Simulation summary

compound  case  method  remark  result
bare Ru(0001)  surface Ru atom (bonded to 9 Ru, and to O of the adsorbate; level with the adsorbate-free surface's top heavy atom; one of 3 alike) beside intact adsorbed O2, coverage 0.99 per nm²  r2SCAN+rVV10  at best metastable, as a reacted form is lower  minimum Ru–Ru bond length 2.59 Å; longest Ru–Ru bond 2.76 Å; ruthenium–oxygen bond distance to the adsorbate 2.09 Å
the gas-phase reaction Al(CH3CH(CH2)CH3)2Br → Al(CH3CH(CH2)CH3)(CH3CHCH2)Br + CH3  -  a collision-limit estimate on CCSD(T)//PBE0-D3(BJ) with Lindemann falloff  not checked against measurements  upper bound on the rate constant as log10(k/s⁻¹), 300 °C, 100 Pa N2 -10.4
Zr-doped Pca21 HfO2, 25% of cation sites, with (010)-layered dopants occupying adjacent cation planes in sequence  Pbcm-mediated uniform switching, O displaced through the metal planes, Hf24Zr8O64 supercell, no external stress  r2SCAN+rVV10  this method missed its lab check; real films switch at far lower fields  forward intrinsic coercive field (maximum-slope estimate from the switching path) 16.5 MV/cm; E_c,int from the path's maximum slope, backward direction 16.5 MV/cm
amorphous In-Ga-Zn-O (In:Ga:Zn = 2:2:1)  O atom (bonded to 1 In and 2 Ga; 3.24 Å from the defect) at interstitial H (charge -1; as a hydroxyl; nearest metals Ga at 2.6 Å, In at 2.6 Å, Ga at 2.6 Å, In at 2.7 Å and Ga at 3.1 Å)  r2SCAN  not checked against measurements; a learned potential made the glass; it may ionize in a larger cell; metals trap two of the electrons, and in HSE06 such forms are almost never as stable as charge +1; without the cell's charged background, about 0.2 eV higher per unit of positive charge; with the core hole its sign may differ  initial-state O 1s core-level binding energy shift relative to the O average in the defect-free film 0.63 eV; defect-induced initial-state shift in the O 1s binding energy of the same atom 0.10 eV